DFT results

1. Ge1 Te6 Ti1(1 0 0) in C2/m: r²SCAN+rVV10 ionization energy 4.91 eV
2. Au8 Br8 Cs8 I15 Os1 in Cm: r²SCAN+rVV10 compression modulus 14 GPa
3. CsK4Bi4 in C2/m, (100) surface: r²SCAN+rVV10 surface energy σ 0.21 J/m2
4. In5 Se8(1 0 0) in F-43m: r²SCAN+rVV10 electron work function 6.06 eV
5. Hg1 Na2 Se2 in I4/mmm: r²SCAN+rVV10 average volume per atom 28.7 Å³ per atom
6. Ir1 O1 Ti3(1 3 0) in Cmcm: BEEF-vdW, on RPBE's structures O adsorption energy (BEEF-vdW) -2.79 eV, OH adsorption energy (BEEF-vdW) -2.12 eV, ΔE_O* − ΔE_OH* (BEEF-vdW) -0.67 eV
7. pyrophanite (manganese titanate) in R-3, (0001) surface: the study of adsorption in HSE06+D4 (starting from r²SCAN's structures) OH adsorption energy (HSE06+D4) 0.61 eV
8. Cd1 Mg2 Te3 in Cc: r²SCAN with spin-orbit coupling VBM spin splitting (r2SCAN) 0.000 meV, linear-in-k spin-splitting parameter of the valence band edge from r²SCAN 0.04 eV Å, relative weight of the Rashba component in the r2SCAN valence-band-edge spin texture 0.00 %, spin splitting at the bottom of the conduction band with the r2SCAN meta-GGA 0.000 meV, coefficient of the k-linear term in the conduction-band-edge spin splitting calculated with r2SCAN 0.03 eV Å
9. Ce3 O16 Zr5(1 1 1) in C222: r2SCAN surface energy σ 1.20 J/m2
10. Rb1 Se2 Ti1 in R-3m: r²SCAN+rVV10 average volume per atom 25.0 Å³ per atom
11. Mn1 Pt2 Ta1(1 1 2) in I4/mmm: r2SCAN surface energy σ 2.05 J/m2
12. Ag3 Cs1 Er2 Te5(0 1 0) in Cmcm: r²SCAN+rVV10 surface energy σ 0.35 J/m2
13. Ba1 Ca1 O2 in Pnma: r2SCAN calculated band-gap energy 3.30 eV
14. Ag16ZnB15Se32 in I-4: r²SCANh crystal density 6.02 g cm⁻³, energy relative to the most stable decomposition products 57 meV/atom
15. Fe1 Ge3 Tc2(0 0 1) in Cmmm: RPBE H adsorption energy (RPBE) -0.61 eV, N adsorption energy (RPBE) -0.47 eV, hydrogen adsorption energy minus nitrogen adsorption energy calculated with the RPBE functional -0.137 eV
16. Al8 Cu1 In3 Sb12(2 3 1) in P1: r²SCAN+rVV10 surface energy σ 0.70 J/m2
17. Fe1 Ge3 Mn4(11-22) in P-31m: r2SCAN surface energy σ 1.31 J/m2
18. Ce2 Mg1 Ni2(0 0 1) in P4/mbm: r2SCAN *COOH adsorption energy ΔE from r2SCAN -2.36 eV, *HCOO adsorption energy ΔE from r2SCAN -3.96 eV, adsorption energy of COOH relative to that of HCOO at the r²SCAN level 1.597 eV
19. Ag1 Lu1 Se2 in P2_12_12_1: r²SCAN+rVV10 compression modulus 62 GPa
20. O3 Sn2 Sr1 in Pcca: DD-RSH-CAM with spin-orbit coupling calculated band-gap energy 3.46 eV
21. Ga3AsTeSe2 in Cm: r²SCAN+rVV10 ΔEf -0.53 eV/atom
22. rubidium pyroselenite in P1: r2SCAN crystal density 3.55 g cm⁻³, energy relative to the most stable decomposition products -11 meV/atom, atomisation energy per atom 3.63 eV/atom
23. monoclinic gallium telluride in C2/m: an optimally tuned hybrid (PBE-based) optimally tuned short-range exact-exchange fraction 29.3 %, spread Ω of the Wannier function used in the optimal tuning 3.46 Å²
24. Bi10 Mo3 O24 in C2: r2SCAN high-frequency dielectric constant ε∞ (r2SCAN) 5.14
25. bismuth-I(0001): r²SCAN+D4 surface energy σ 0.27 J/m2 [measured: Bi (phase not stated): mean surface energy 0.501 J/m² (509 to 518 K)]
26. Bi2 Ge3 Te6 in R3m: r²SCAN+rVV10 compression modulus 32 GPa
27. ZrSnSe4 in P-3m1: HSE06 calculated lowest direct bandgap 1.66 eV, calculated E_gap with SO coupling 0.82 eV
28. Ca2Ge7O16 in P-4b2: r2SCAN elongation of the equilibrium morphology 1, particle flatness (Wulff model) 1.18, area fraction of the dominant facet family in the Wulff shape 66 %, mean specific surface energy of the Wulff polyhedron 1.10 J/m2, formation energy of a 5 nm nanoparticle -2.006 eV/atom, equilibrium morphology sphericity 0.91
29. CsTl2BS3 in P21/m: r²SCAN+rVV10 magnetization M 0.00 μB/atom
30. pyrochlore yttrium pyrogermanate in Fd-3m: evGW0 calculated band-gap energy 6.10 eV
31. Ir2 Ta1 Zn1 in I4/mmm: r2SCAN largest local moment 0.46 Bohr magnetons, net magnetization 0.00 T, spin polarization ratio at the Fermi energy (absolute value) 0.00 %
32. NaMgAs in P4/nmm, (001) surface: r2SCAN ionization energy 3.07 eV